When an In atom (neighbours O at 2.07, 2.11, 2.12, 2.15 and 2.17 Å; nearest metal In at 3.24 Å; 4.57 Å from the defect) at an O vacancy holding one H (charge 0; as H on metal; the missing O was bonded to 2 In, 1 Ga and 1 Zn; nearest metals Zn at 1.7 Å, Ga at 1.9 Å, In at 2.3 Å, In at 2.6 Å and In at 3.9 Å) in low-density amorphous InGaZnO4 (5.24 g/cm³) is calculated with r2SCAN (remark: not checked against measurements; a learned potential made the glass; this method's Ga and In couplings were 30 to 70% too small in two measured radicals; the isotropic part lacks core polarization; this form is never the stable one in HSE06), the isotropic ¹¹⁵In hyperfine coupling is 98.0 MHz, the principal ¹¹⁵In hyperfine value (smallest in size) is 96.0 MHz, the principal ¹¹⁵In hyperfine value (middle in size) is 96.0 MHz and the principal ¹¹⁵In hyperfine value (largest in size) is 102 MHz. We ran r2SCAN on an In atom (neighbours O at 2.11, 2.12, 2.15 and 2.16 Å; nearest metal Zn at 3.27 Å; 2.12 Å from the defect) with the most spin in its sphere at an O vacancy holding one H (charge 0; as H on metal; the missing O was bonded to 3 In; nearest metals In at 2.0 Å, In at 2.1 Å, In at 2.1 Å, Ga at 3.5 Å and In at 3.8 Å) in amorphous In-Ga-Zn-O (In:Ga:Zn = 3:1:1) (remark: not checked against measurements; a learned potential made the glass; it may ionize in a larger cell; this method's Ga and In couplings were 30 to 70% too small in two measured radicals; the isotropic part lacks core polarization; this form is never the stable one in HSE06) and found that its isotropic ¹¹⁵In hyperfine coupling is 4535 MHz, its principal ¹¹⁵In hyperfine value (smallest in size) is 4467 MHz, its principal ¹¹⁵In hyperfine value (middle in size) is 4472 MHz and its principal ¹¹⁵In hyperfine value (largest in size) is 4665 MHz. When an In atom (neighbours O at 2.11, 2.12, 2.14, 2.16 and 2.36 Å; nearest metal Ga at 2.98 Å; 2.35 Å from the defect) at an O vacancy with one H 2.3 Å away (charge 0; as H on metal; the missing O was bonded to 4 In; the metals nearest to the vacant site are In at 1.9 Å, In at 2.3 Å, In at 2.6 Å, In at 2.8 Å and In at 3.5 Å) in amorphous In-Ga-Zn oxide (In:Ga:Zn = 2:1:1) is calculated with r2SCAN (remark: not checked against measurements; a learned potential made the glass; this method's Ga and In couplings were 30 to 70% too small in two measured radicals; the isotropic part lacks core polarization; this form is never the stable one in HSE06), the isotropic ¹¹⁵In hyperfine coupling is 220 MHz, the principal ¹¹⁵In hyperfine value (smallest in size) is 207 MHz, the principal ¹¹⁵In hyperfine value (middle in size) is 209 MHz and the principal ¹¹⁵In hyperfine value (largest in size) is 245 MHz. We ran HSE06 on r²SCAN geometries on an In atom (neighbours O at 2.12, 2.18, 2.19, 2.26, 2.31 and 2.46 Å; nearest metal In at 3.40 Å; 4.68 Å from the defect) at an O vacancy with one H 2.6 Å away (charge 0; as H on metal; the missing O was bonded to 3 In; the metals nearest to the vacant site are In at 2.0 Å, In at 2.1 Å, In at 2.3 Å, Zn at 3.3 Å and Zn at 3.3 Å) in a-InZnO (In:Zn = 5:1) (remark: not checked against measurements; a learned potential made the glass; it may ionize in a larger cell; this method's Ga and In couplings were 30 to 70% too small in two measured radicals; the isotropic part lacks core polarization; this form is never the stable one in HSE06) and found that its isotropic ¹¹⁵In hyperfine coupling is 94.0 MHz, its principal ¹¹⁵In hyperfine value (smallest in size) is 93.0 MHz, its principal ¹¹⁵In hyperfine value (middle in size) is 93.0 MHz and its principal ¹¹⁵In hyperfine value (largest in size) is 97.0 MHz. When an In atom (neighbours O at 2.05, 2.16, 2.19, 2.21, 2.36 and 2.60 Å; nearest metal Zn at 3.18 Å; 4.51 Å from the defect) at an O vacancy with one H 3.1 Å away (charge 0; as H on metal; the missing O was bonded to 2 In and 2 Ga; the metals nearest to the vacant site are Zn at 2.2 Å, In at 2.2 Å, In at 2.3 Å, In at 2.5 Å and Ga at 3.6 Å) in amorphous In-Ga-Zn oxide (In:Ga:Zn = 3:2:1) is calculated with r2SCAN (remark: not checked against measurements; a learned potential made the glass; it may ionize in a larger cell; this method's Ga and In couplings were 30 to 70% too small in two measured radicals; the isotropic part lacks core polarization; this form is never the stable one in HSE06), the isotropic ¹¹⁵In hyperfine coupling is 353 MHz, the principal ¹¹⁵In hyperfine value (smallest in size) is 351 MHz, the principal ¹¹⁵In hyperfine value (middle in size) is 351 MHz and the principal ¹¹⁵In hyperfine value (largest in size) is 358 MHz. We ran r2SCAN on an In atom (neighbours O at 2.07, 2.10, 2.12 and 2.20 Å; nearest metal In at 3.13 Å; 2.05 Å from the defect) with the most spin in its sphere at an O vacancy with one H 3.6 Å away (charge 0; as H on metal; the missing O was bonded to 1 In, 1 Ga and 1 Zn; the metals nearest to the vacant site are In at 1.9 Å, In at 2.0 Å, In at 2.1 Å, In at 3.3 Å and In at 3.8 Å) in amorphous In-Ga-Zn-O (In:Ga:Zn = 2:1:2) (remark: not checked against measurements; a learned potential made the glass; this method's Ga and In couplings were 30 to 70% too small in two measured radicals; the isotropic part lacks core polarization; this form is never the stable one in HSE06) and found that its isotropic ¹¹⁵In hyperfine coupling is 1930 MHz, its principal ¹¹⁵In hyperfine value (smallest in size) is 1878 MHz, its principal ¹¹⁵In hyperfine value (middle in size) is 1881 MHz and its principal ¹¹⁵In hyperfine value (largest in size) is 2029 MHz. We ran HSE06 on r²SCAN geometries on an In atom (neighbours O at 2.12, 2.12, 2.21, 2.22, 2.30 and 2.33 Å; nearest metal Zn at 2.97 Å; 4.78 Å from the defect) at an O vacancy with one H 2.1 Å away (charge 0; as H on metal; the missing O was bonded to 4 Zn; the metals nearest to the vacant site are Zn at 1.9 Å, Zn at 2.0 Å, Zn at 2.1 Å, Zn at 2.4 Å and Zn at 2.7 Å) in amorphous In-Zn oxide (In:Zn = 1:5) (remark: not checked against measurements; a learned potential made the glass; it may ionize in a larger cell; this method's Ga and In couplings were 30 to 70% too small in two measured radicals; the isotropic part lacks core polarization; this form is never the stable one in HSE06) and found that its isotropic ¹¹⁵In hyperfine coupling is 133 MHz, its principal ¹¹⁵In hyperfine value (smallest in size) is 132 MHz, its principal ¹¹⁵In hyperfine value (middle in size) is 133 MHz and its principal ¹¹⁵In hyperfine value (largest in size) is 133 MHz. When an In atom (neighbours O at 2.07, 2.08, 2.11, 2.14 and 2.19 Å; nearest metal Ga at 3.14 Å; 5.97 Å from the defect) at an O vacancy with one H 6.0 Å away (charge 0; as H on metal; the missing O was bonded to 1 In and 2 Ga; the metals nearest to the vacant site are In at 2.0 Å, Zn at 2.2 Å, Ga at 2.5 Å, Ga at 3.0 Å and In at 3.1 Å) in amorphous In-Ga-Zn-O (In:Ga:Zn = 2:3:1) is calculated with r2SCAN (remark: not checked against measurements; a learned potential made the glass; this method's Ga and In couplings were 30 to 70% too small in two measured radicals; the isotropic part lacks core polarization; this form is never the stable one in HSE06), the isotropic ¹¹⁵In hyperfine coupling is 44.5 MHz, the principal ¹¹⁵In hyperfine value (smallest in size) is 43.4 MHz, the principal ¹¹⁵In hyperfine value (middle in size) is 44.3 MHz and the principal ¹¹⁵In hyperfine value (largest in size) is 45.7 MHz. We ran LAK on r²SCAN geometries on an In atom (neighbours O at 2.07, 2.11, 2.14, 2.15 and 2.35 Å; nearest metal Zn at 3.04 Å; 4.22 Å from the defect) at an O vacancy holding one H (charge 0; as H on metal; the missing O was bonded to 1 In, 1 Ga and 1 Zn; nearest metals In at 2.0 Å, Zn at 2.2 Å, Ga at 2.4 Å, Zn at 3.1 Å and Zn at 3.2 Å) in amorphous In-Ga-Zn-O (In:Ga:Zn = 1:1:2) (remark: not checked against measurements; a learned potential made the glass; it may ionize in a larger cell; the isotropic part lacks core polarization; this form is never the stable one in HSE06) and found that its isotropic ¹¹⁵In hyperfine coupling is 91.0 MHz, its principal ¹¹⁵In hyperfine value (smallest in size) is 86.0 MHz, its principal ¹¹⁵In hyperfine value (middle in size) is 87.0 MHz and its principal ¹¹⁵In hyperfine value (largest in size) is 99.0 MHz. When an In atom (neighbours O at 2.09, 2.10, 2.18, 2.26 and 2.27 Å; nearest metal Ga at 3.04 Å; 3.14 Å from the defect) at an O vacancy (charge +1; the missing O was bonded to 3 Ga; nearest metals Ga at 1.6 Å, Ga at 1.8 Å, Ga at 2.1 Å, In at 3.1 Å and Ga at 3.6 Å) in a-InGaO (In:Ga = 1:2) is calculated with HSE06 on r²SCAN geometries (remark: not checked against measurements; a learned potential made the glass; it may ionize in a larger cell; this method's Ga and In couplings were 30 to 70% too small in two measured radicals; the isotropic part lacks core polarization; this form is never the stable one in HSE06), the isotropic ¹¹⁵In hyperfine coupling is 105 MHz, the principal ¹¹⁵In hyperfine value (smallest in size) is 103 MHz, the principal ¹¹⁵In hyperfine value (middle in size) is 103 MHz and the principal ¹¹⁵In hyperfine value (largest in size) is 110 MHz. We ran r2SCAN on an In atom (neighbours O at 2.10, 2.11, 2.21, 2.25 and 2.35 Å; nearest metal Zn at 3.09 Å; 2.03 Å from the defect) at an O vacancy with one H 3.6 Å away (charge 0; as H on metal; the missing O was bonded to 3 In; the metals nearest to the vacant site are In at 2.0 Å, In at 2.0 Å, In at 2.7 Å, In at 3.4 Å and In at 3.5 Å) in a-InZnO (In:Zn = 2:1) (remark: not checked against measurements; a learned potential made the glass; it may ionize in a larger cell; this method's Ga and In couplings were 30 to 70% too small in two measured radicals; the isotropic part lacks core polarization; this form is never the stable one in HSE06) and found that its isotropic ¹¹⁵In hyperfine coupling is 708 MHz, its principal ¹¹⁵In hyperfine value (smallest in size) is 678 MHz, its principal ¹¹⁵In hyperfine value (middle in size) is 682 MHz and its principal ¹¹⁵In hyperfine value (largest in size) is 762 MHz.